D022-Ga₃Ti [No. 139], (110) slab | r²SCAN | work function 4.23 eV
cubic NiBiSe [No. 198], (100) slab | the study of adsorption in HSE06 (starting from r²SCAN's structures) | adsorption energy of H by HSE06 0.119 eV | adsorption energy of CO by HSE06 -0.49 eV | adsorption energy of H less that of CO by HSE06 0.61 eV
CuGeAsSe [Pmn21] | r²SCAN | Debye mean of the sound speeds 2.78 km/s | highest sound speed in any direction 4.96 km/s | lowest sound speed in any direction 1.97 km/s | acoustic impedance of a polycrystal 25.4 MRayl | least lattice thermal conductivity at 300 K by Cahill's model 0.64 W/(m K)
triclinic C₁₈F₁₆ [No. 2] | r²SCAN+rVV10 | bulk modulus 15 GPa
monoclinic Pd₂Y₆C [No. 14] | HSE06 | volume 25.0 Å³ per atom
monoclinic AuLiI₄ [No. 14] | r²SCAN+D4 | calculated band gap 0.80 eV
tetragonal Al₁₅Ga₁₆BAs₃₂ [No. 121], (110) slab | r²SCAN | surface energy 0.78 J/m²
orthorhombic Nb₃N [No. 62] | r²SCAN | volume 15.1 Å³ per atom